First-principles data

ωB97X-D3(BJ) run on gaseous NbHEt4, name: tetraethylhydridoniobium finished: widest angle at niobium between Nb–C and Nb–H bonds = 130 °